Computed values

We ran r²SCAN on RhPt2AlGa in Cmmm ((1+1) SL) and found that its average distance from Ga to its 13 nearest neighbors is 2.734 Å.